Computed values

a-Ga-Zn-O (cation ratio Ga:Zn = 1:5), O atom (neighbours Ga at 1.89 Å (which has 4 O), Zn at 1.92 Å (3 O), Zn at 2.15 Å (4 O), Zn at 2.25 Å (5 O)), defect-free, quenched sample 3; r2SCAN (remark: not checked against measurements; a learned potential made the glass); O 1s binding energy shift without final-state effects, relative to the O average in the defect-free film: 0.71 eV
InGaZnO₄ in the amorphous phase, Ga atom (bonded to 5 O; to 4 O without the defect; 3.48 Å from the defect) at interstitial H (charge -1; as H on metal; nearest metals Zn at 1.6 Å, In at 1.9 Å, Zn at 2.5 Å, Ga at 3.5 Å and Ga at 3.5 Å); r2SCAN (remark: not checked against measurements; a learned potential made the glass; usually not the lowest form at this charge; without the cell's charged background, about 0.2 eV higher per unit of positive charge; with the core hole its sign may differ); Ga 1s binding energy shift without final-state effects, relative to the Ga average in the defect-free film: -0.08 eV; Ga 1s binding energy shift in the initial-state approximation, relative to the same atom without the defect: -0.13 eV
amorphous oxide with a metal composition of In:Ga:Zn = 3:2:1, H atom (of a hydroxyl; nearest O at 0.984 and 1.86 Å; its O has Zn at 1.97 Å (which has 5 O), Zn at 2.16 Å (4 O), In at 2.22 Å (6 O)) at interstitial H (charge +1; as a hydroxyl; nearest metals Zn at 2.4 Å, In at 2.5 Å, Zn at 2.5 Å, Ga at 2.6 Å and Zn at 2.7 Å); r2SCAN (remark: such values missed their lab check, which had only other elements; a learned potential made the glass); ²H quadrupole coupling constant C_Q: 0.233 MHz; EFG asymmetry parameter η: 0.07
surface reaction CH₃C(CH)O* → CH₂C(CH)O* + H* over η2-CuAl(001) (Al/Cu termination, b < c < a setting); harmonic transition-state theory on RPBE//rev-vdW-DF2; lg(k_fwd/s⁻¹) at 200 °C: -3.2; lg(k_fwd/s⁻¹) at 300 °C: -0.5; lg(k_fwd/s⁻¹) at 400 °C: 1.3; base-10 logarithm of the per-site reverse rate constant in s⁻¹ at 300 °C and unit coverages: 4.8
monolayer AlSe (GaSe type) on monolayer HfSe₂, antiparallel-stacked, AbC BaaB, sites lettered from the bottom, anions in capitals, strained to a common lattice; rev-vdW-DF2 with spin-orbit coupling (remark: not checked against measurements); VBM at Γ relative to the vacuum level above: -5.503 eV; contribution of layer 1 from the bottom to the valence band maximum: 100 %; contribution of layer 2 from the bottom to the valence band maximum: 0.00 %; M-valley conduction band edge Ec relative to the vacuum level on the upper side: -5.168 eV; share of the CBM partial charge density in layer 1 from the bottom: 100 %; share of the CBM partial charge density in layer 2 from the bottom: 0.00 %
wurtzite GaN [P63mc], interstitial Rh, charge +2, spin 1/2, about Cs symmetry, nucleus: Ga with 4 N at 1.93 to 2.01 Å, 4.14 Å from the atom with the most spin, mean of 2 alike; HSE06; nuclear quadrupole coupling constant (NQCC) of gallium-69: 25.8 MHz; EFG asymmetry parameter η: 0.11; local spin population from Voronoi analysis: 0.004 electrons; local s-channel spin population (PAW-sphere projection): 0.002 electrons; p-projected spin magnetization within the atom's PAW sphere: 0.003 electrons
hydroxylated α-cristobalite SiO₂(101) (single silanols, 4.9 OH/nm²), reaction O-SiMe(OMe)2* + H2O → O-SiMe(OH)(OMe)* + MeOH (co-reactant's ligand exchange; following O-H* + SiMe(OMe)3 → O-SiMe(OMe)2* + MeOH; the grafted Si is bonded to one O of the surface), 1.63 nm² cell; r2SCAN+rVV10 (remark: this method missed its lab check on barriers; a higher saddle may lie on the way); activation energy from the adsorbed state: 1.20 eV; energy of the transition state with respect to the infinitely separated reactants: 0.44 eV; reverse barrier from the adsorbed products: 1.21 eV
cubic W [Im3̄m], interstitial-interstitial C–O complex, 108-site supercell, 2.24 Å apart, sharing 1 host neighbour, C beside 4 W, O beside 4 W; r2SCAN (remark: not checked against measurements; the interaction reaches far, so further shells and periodic images may matter); Eb (positive if bound): -0.661 eV
amorphous In-Zn oxide (In:Zn = 1:5), Zn atom (bonded to 3 O; to 4 O without the defect; 1.73 Å from the defect) at an O vacancy (charge 0; the missing O was bonded to 4 Zn; nearest metals Zn at 1.6 Å, Zn at 1.7 Å, Zn at 1.8 Å, Zn at 2.0 Å and Zn at 3.4 Å); LAK on r2SCAN geometries (remark: such values missed their lab check; a learned potential made the glass; the sign means little, as η is near 1); electric quadrupole interaction constant C_Q(⁶⁷Zn): -16.9 MHz
amorphous oxide with a metal composition of In:Ga:Zn = 2:1:2, Zn atom (bonded to 4 O; 3.31 Å from the defect) at interstitial H (charge +1; as a hydroxyl; nearest metals Zn at 2.5 Å, Ga at 2.5 Å, Zn at 2.5 Å, In at 2.7 Å and In at 2.7 Å); r2SCAN (remark: such values missed their lab check; a learned potential made the glass; includes a lasting rearrangement of the glass); electric quadrupole interaction constant C_Q(⁶⁷Zn): 22.1 MHz; EFG asymmetry parameter η: 0.66
a-In-Ga-O (cation ratio In:Ga = 1:2), O atom (of a hydroxyl; neighbours Ga at 1.86 Å (which has 4 O), Ga at 1.88 Å (5 O); H at 0.994 Å; 0.99 Å from the defect) at interstitial H (charge +1; as a hydroxyl; nearest metals Ga at 2.5 Å, Ga at 2.6 Å, Ga at 2.8 Å, Ga at 2.9 Å and In at 3.1 Å); r2SCAN (remark: such values missed their lab check; a learned potential made the glass; includes a lasting rearrangement of the glass); ¹⁷O quadrupolar coupling constant C_Q: 6.54 MHz; EFG asymmetry parameter η: 0.64
Re single atom + V_Se(top) in free-standing 1H-MoSe₂ monolayer, at the transition state for passing through; r2SCAN+rVV10 (remark: the top is a crossing of two electronic states); E_def of the sheet: 0.58 eV
4H-SiC [P63mc], Be on Si's site next to Mg on Si's site, in its lowest form at each charge; HSE06 (remark: not checked against measurements); defect relaxation volume for q = 0: 5.8 Å^3; dE_f/dε for biaxial strain in the (001) plane, tension positive, q = 0: -111 meV/%; strain derivative of the defect formation energy for uniaxial stress along [100] (tensile strain positive), charge state 0, minimum over defect orientations: -101 meV/%; strain derivative of the defect formation energy for uniaxial stress along [100] (tensile strain positive), charge state 0, maximum over defect orientations: 24 meV/%
adsorbate-free amorphous Al₂O₃, etch step (*Cl)(*O)(*OH)2AlCl2 → the surface without it + AlCl3(g) (AlCl3 leaving; once the site has reacted with 3 HCl), at the Al that starts bonded to O at 1.87, O at 1.94, O at 1.99, Cl at 2.25, Cl at 2.35 and Cl at 2.43 Å, whose 1.94 Å bond breaks, whose 1.87 Å bond breaks, whose 1.99 Å bond breaks, 1.11 nm² cell; RPBE//r2SCAN+rVV10 (remark: not checked against measurements; it's only for a move to another site; one patch of a glass that a learned potential made); reaction energy to the adsorbed products, before desorption: -0.07 eV
(110)-oriented Si with an otherwise H-saturated surface, reaction GeCl3* + H* → GeCl2* + HCl(g) (elimination from an adsorbed fragment; the group's Cl leaves with the other site's H) at two bonded surface atoms (Si-GeCl3 and Si-H), 1.25 nm² cell; RPBE//r2SCAN+rVV10 (remark: not checked against measurements); E(separated products) − E(initial state): 1.58 eV; reaction energy to the adsorbed products, before desorption: 1.72 eV; ΔE for desorption of the volatile product: -0.14 eV
hexagonal ZnO [P6₃mc], Cd substituting for Zn at a mixed (a+c) threading dislocation, Burgers vector 1/3⟨11-23⟩, line along [0001], glide plane (1-100), lowest core structure found, one defect per 10.4 Å of line; HSE06 on r2SCAN geometries (remark: the same calculation in r2SCAN missed its lab check in Si; may not be converged with the cell's size); defect–dislocation interaction energy at defect charge q = 0, with attraction counted as positive: 0.58 eV
reaction Rh(MeCp)* + H* → Rh* + MeCpH* on Rh(100), MeCpH: 1-methylcyclopentadiene; harmonic transition-state theory on RPBE//rev-vdW-DF2 (remark: the saddle is only one stage's, and another may be higher; the barrier may be far too high, as the path may not begin at the reactant's lowest pose; DFT didn't follow the whole path); base-10 logarithm of the per-site reverse rate constant in s⁻¹ at 300 °C and unit coverages: 5.7
SiH₃SiHSiH₃ on Si-terminated HfSi(210) (b < c < a setting); r2SCAN+rVV10//rev-vdW-DF2 (remark: the same calculation in rev-vdW-DF2 missed its lab check); formation energy ΔEf with respect to gaseous SiH₄ and H₂: -2.25 eV
a-In-Zn-O (cation ratio In:Zn = 5:1), O atom (neighbours Zn at 1.88 Å (which has 4 O), In at 2.03 Å (5 O), In at 2.08 Å (5 O); 2.62 Å from the defect) at an O vacancy holding one H (charge +1; as H on metal; the missing O was bonded to 3 In; nearest metals In at 2.0 Å, In at 2.3 Å, In at 2.3 Å, Zn at 3.0 Å and In at 3.4 Å); r2SCAN (remark: not checked against measurements; a learned potential made the glass; without the cell's charged background, about 0.2 eV higher per unit of positive charge; with the core hole its sign may differ); O 1s binding energy shift without final-state effects, relative to the O average in the defect-free film: -0.09 eV; O 1s binding energy shift in the initial-state approximation, relative to the same atom without the defect: 0.59 eV
ClF₃ on Ge(100)-(2×1) bearing an OH–H pair on every dimer in the same-side (non-alternating) arrangement along the row, coverage 0.78 per nm², reacted: split into FCl (unbound) and 2 × F (on Ge), 2 Cl-F bonds opened; rev-vdW-DF2//r2SCAN+rVV10 (remark: not checked against measurements; other products may be lower); reactive chemisorption energy, gas-phase reference (negative = exothermic): -4.76 eV
La₂Si₂O₇ glass, reaction Si-O + H2 → Si-H + H-O of one molecule with one Si-O bond, at one 1.59 Å bond picked for a low transition state, with the attacked Si bonded to 4 O, and the leaving O to 1 Si and 2 La at angles of 94° and 114° to the bond; r2SCAN+rVV10 (remark: not checked against measurements; a learned potential made the glass; the search is unsure in glasses with a metal); energy of the pre-reaction complex relative to the gas-phase molecule and the bare glass: -0.09 eV
perovskite BaTiO₃ with 6 Ba replaced by Pb in a supercell of 8 formula units, one quasi-random cell, stress-free, space group P4mm; PBEsol (remark: not checked against measurements); computed bandgap: 1.65 eV
IrCl(CO)3 adsorbed on Si-terminated IrSi(011) (axes b < a < c) precovered with 7.6 I per nm², 1.57 nm² cell; rev-vdW-DF2 (remark: this method missed its lab check on clean surfaces; an adsorbed state may be short-lived; it may split as it lands; it binds differently on the clean surface); ΔE_ads relative to the clean surface (positive = weaker adsorption): 2.38 eV
gaseous SH(NMe2), name: (dimethylamido)hydridosulfur; G0W0@ωB97X-D3(BJ)//ωB97X-D3(BJ); binding energy of occupied level 7, counted from the highest, with levels of like energy grouped: 16.1 eV; binding energy of occupied level 8, counted from the highest, with levels of like energy grouped: 16.6 eV; binding energy of occupied level 9, counted from the highest, with levels of like energy grouped: 20.0 eV
reaction CN* → C* + N* on Al/Co-terminated CoAl(110) precovered with 4.4 N per nm², 0.91 nm² cell; optB88-vdW//rev-vdW-DF2 (remark: the same calculation in rev-vdW-DF2 missed its lab check on clean surfaces' barriers; the program warned about an electronic state; the layer rearranges into a higher form than its reference, and a lower one may exist; the surface itself rearranges); activation energy of the reverse reaction from the separately adsorbed products: 0.93 eV
P63mc 4H-SiC with 6.25% Se occupancy of the Si sublattice (3.0×10²¹ cm⁻³), periodic array of neutral dopants, site beside 4 C (quasi-cubic), at the undoped r2SCAN lattice, lowest competing form, site symmetry 3m; r2SCAN (remark: not checked against measurements); energy relative to the preferred form with site symmetry m: 0.15 eV; avg. NN bond length at the Se atom: 2.058 Å; distance from Se to its closest neighboring atom: 1.985 Å; d_max(Se–NN): 2.082 Å; displacement Δr of Se relative to the host lattice site: 0.06 Å
clean Ir(111) surface, band of the rock of CH3 bonded to Si (the highest in wavenumber of 3 such; one mode per cell) at the reacting site after the step SiMe3* → SiMe2* + Me* (earlier: SiMe3(NMe2) dissociates at its bond to NMe2), 1.0 nm² cell; r2SCAN+rVV10 (remark: not checked against measurements; the product may have lower forms); infrared band strength per cell for out-of-plane polarisation: 26 km/mol
MoO2Cl2 adsorbed on bare tetragonal SrTiO3(001), TiO2-ended, coverage 0.83 per nm², intact; RPBE-D3//r2SCAN+rVV10 (remark: not checked against measurements; the real surface's reconstruction is left out; at best metastable, as a reacted form is lower in r2SCAN+rVV10); E_slab+ads − E_slab − E_ads,free: -2.35 eV
amorphous Ga-Zn oxide (Ga:Zn = 1:2), O atom (bonded to 2 Ga and 2 Zn; 2.93 Å from the defect) at an O vacancy holding two H (charge 0; as two H on metals; the missing O was bonded to 2 Ga and 1 Zn; nearest metals Zn at 1.7 Å, Ga at 2.3 Å, Ga at 2.3 Å, Zn at 3.4 Å and Ga at 3.4 Å); HSE06 on r2SCAN geometries (remark: such values missed their lab check; a learned potential made the glass); ¹⁷O quadrupolar coupling constant C_Q: -1.56 MHz
cerium-doped ZrO₂ in the polar Pca2_1 phase, Ce on 6.25% of cation sites, (111) film at +1% biaxial strain, one quasi-random Zr30Ce2O64 cell, uniform polarization reversal through the tetragonal structure; r2SCAN+rVV10 (remark: this method missed its lab check; real films switch at far lower fields); forward intrinsic coercive field (maximum-slope estimate from the switching path): 8.1 MV/cm; Ec (intrinsic, max. path slope, backward): 7.9 MV/cm
GaP, Mg incorporated on the Ga sublattice complexed with O incorporated on the P sublattice (Mg_Ga–O_P), charge 0, C3v symmetry, atom: the defect's O, with 1 Mg and 3 Ga as neighbours; r2SCAN (remark: the cell may be too small); largest wavenumber from the one-atom partial Hessian (rest of the lattice frozen): 369 cm^-1; single-atom vibrational frequency along the axis of intermediate stiffness with all other atoms frozen: 287 cm^-1; Einstein wavenumber along the softest principal axis (all other atoms fixed): 287 cm^-1
fourth transition state in the aqueous cleavage of the Si-N bond of SiF₃-NHCH₃ (a cluster model of SiCN) by HF, 3 further explicit waters, etchant at 1 mol/L, associative path; at this point: Si-N breaks and 3 H transfers; ωB97M-V/SMD//B3LYP-D4; Wiberg bond index (WBI) for the Si-N bond to the departing group: 0.10; IAO partial charge of the central Si: 2.03 e; IAO-derived partial atomic charge on the N being displaced: -0.68 e